methylated amorphous SiO2 (a model of SiOCH), with 2.8 Si-CH3 and 1.4 OH per nm², reaction O-H* + Si(NCO)4 → O-Si(NCO)3* + HNCO, 1.45 nm² cell, gas at 10 Pa | transition-state theory on optB88-vdW//r2SCAN+rVV10 (remark: r2SCAN+rVV10 missed its lab check on sticking probabilities; one patch of a glass that a learned potential made; the slab may have a lower form) | activation energy for reaction out of the adsorbed state from the Arrhenius equation at 250 °C: 1.34 eV | log10(k/s⁻¹) from the adsorbed state at 250 °C: -0.1 | log10 of the back-reaction rate constant in s⁻¹ at 250 °C: -5.1 | log10 of the reaction probability per surface collision at 250 °C: -10.5
amorphous HfO2 with 6.7 OH per nm², reaction O-H* + ZrCl4 → O-ZrCl3* + HCl at a full inhibitor layer of (dimethylamino)trimethylsilane (bound by SiMe3(NMe2) + H* → SiC3H9* + C2H7N; 2.5 per nm²), less one molecule per cell,, 1.19 nm² cell, gas at 10 Pa | transition-state theory on HSE06-D3(BJ)//r2SCAN+rVV10 (remark: not checked against measurements; one patch of a glass that a learned potential made; with estimated vibrations) | activation energy for reaction out of the adsorbed state from the Arrhenius equation at 250 °C: 0.81 eV | log10(k/s⁻¹) from the adsorbed state at 250 °C: 5.3 | log10 of the back-reaction rate constant in s⁻¹ at 250 °C: 9.8 | log10 of the reaction probability per surface collision at 250 °C: 0.0
clean Cu(111) surface, reaction [C6H6N]* + Hf(MeCp)2Me2 → Me* + [C6H6N]Hf(MeCp)2Me (Hf(MeCp)2Me2 = dimethylbis(methylcyclopentadienyl)hafnium) at a full inhibitor layer of aniline (bound by aniline → C6H6N* + ½ H2; 5.4 per nm²), A = 1.48 nm², P = 10 Pa | transition-state theory on r2SCAN+rVV10 (remark: not checked against measurements; a surface atom is drawn up, over an unknown barrier; an inhibitor lifts off the surface, over an unknown barrier; an unconfirmed saddle; with estimated vibrations) | activation energy for reaction out of the adsorbed state from the Arrhenius equation at 250 °C: 2.14 eV | log10 of the first-order pre-exponential factor for reaction of the adsorbed species in s⁻¹ at 250 °C: 12.2 | log10(k/s⁻¹) from the adsorbed state at 250 °C: -8.4 | log10 of the back-reaction rate constant in s⁻¹ at 250 °C: 7.6 | log10 of the reaction probability per surface collision at 250 °C: -23.2
amorphous Si3N4 surface with 4.3 NH2 nm⁻² and 4.3 NH nm⁻², reaction N-H* + Cu(hfac)2 → N-Cu(hfac)* + Hhfac (Cu(hfac)2 = bis(hexafluoroacetylacetonato)copper), A = 2.33 nm², P = 10 Pa | transition-state theory on r2SCAN+rVV10 (remark: this method missed its lab check on sticking probabilities; a lower, reacted state exists; an unconfirmed saddle; its edge-sharing tetrahedra may be unusually reactive; one patch of a glass that a learned potential made; the saddle may be that of another motion; the slab has a lower form; with estimated vibrations) | activation energy for reaction out of the adsorbed state from the Arrhenius equation at 250 °C: 1.46 eV | log10 of the first-order pre-exponential factor for reaction of the adsorbed species in s⁻¹ at 250 °C: 12.8 | log10(k/s⁻¹) from the adsorbed state at 250 °C: -1.3 | log10 of the back-reaction rate constant in s⁻¹ at 250 °C: 9.2 | log10 of the reaction probability per surface collision at 250 °C: -4.7
disordered RuO2/Ru(0001) with 3.8 OH nm⁻², a stand-in for ruthenium's native oxide, reaction Ru(EtCp)2 → C14H17Ru* + H* (by C-H scission; Ru(EtCp)2 = bis(ethylcyclopentadienyl)ruthenium), A = 1.57 nm², P = 10 Pa | transition-state theory on optB88-vdW//r2SCAN+rVV10 (remark: r2SCAN+rVV10 missed its lab check on sticking probabilities; an approximate top, which may be no true saddle; its electronic state is in doubt; one patch of a glass that a learned potential made) | activation energy for reaction out of the adsorbed state from the Arrhenius equation at 250 °C: 0.65 eV | log10(k/s⁻¹) from the adsorbed state at 250 °C: 6.4 | log10 of the back-reaction rate constant in s⁻¹ at 250 °C: 1.5 | log10(forward TOF / s⁻¹) at 250 °C, without the back reaction: 4.0
amorphous TiO2 with 4.1 OH per nm², reaction O-H* + TiCl4 → O-TiCl3* + HCl at a full inhibitor layer of (dimethylamino)trimethylsilane (bound by SiMe3(NMe2) + H* → SiC3H9* + C2H7N; 3.4 per nm²), less one molecule per cell,, 1.46 nm² cell, gas at 10 Pa | transition-state theory on ωB97M-V//r2SCAN+rVV10 (remark: not checked against measurements; one patch of a glass that a learned potential made; with estimated vibrations) | activation energy for reaction out of the adsorbed state from the Arrhenius equation at 250 °C: 0.97 eV | log10(k/s⁻¹) from the adsorbed state at 250 °C: 3.8 | log10 of the back-reaction rate constant in s⁻¹ at 250 °C: 5.4 | log10 of the reaction probability per surface collision at 250 °C: -2.9
bare Co(0001), reaction CCTBA → C12H9Co2O6* + H* (by C-H scission; CCTBA = dicobalt hexacarbonyl tert-butylacetylene), 1.47 nm² cell, gas at 10 Pa | transition-state theory on r2SCAN+rVV10 (remark: this method missed its lab check on sticking probabilities; with estimated vibrations) | activation energy for reaction out of the adsorbed state from the Arrhenius equation at 250 °C: 0.33 eV | log10 of the first-order pre-exponential factor for reaction of the adsorbed species in s⁻¹ at 250 °C: 13.0 | log10(k/s⁻¹) from the adsorbed state at 250 °C: 9.8 | log10 of the back-reaction rate constant in s⁻¹ at 250 °C: 3.6 | log10 of the reaction probability per surface collision at 250 °C: 0.0
bare (100) face of TiN, reaction [C4H9S]* + Y(MeCp)3 → MeCp* + [C4H9S]Y(MeCp)2 (Y(MeCp)3 = tris(methylcyclopentadienyl)yttrium) at a full inhibitor layer of butanethiol (bound by BuSH → C4H9S* + ½ H2; 5.6 per nm²), A = 1.78 nm², P = 10 Pa | transition-state theory on r2SCAN+rVV10 (remark: not checked against measurements; an inhibitor lifts off the surface, over an unknown barrier; from a constrained structure, not a true saddle; its electronic state is in doubt; the reference layer relaxed to a lower form; with estimated vibrations) | activation energy for reaction out of the adsorbed state from the Arrhenius equation at 250 °C: 4.86 eV | log10 of the first-order pre-exponential factor for reaction of the adsorbed species in s⁻¹ at 250 °C: 13.3 | log10(k/s⁻¹) from the adsorbed state at 250 °C: -33.5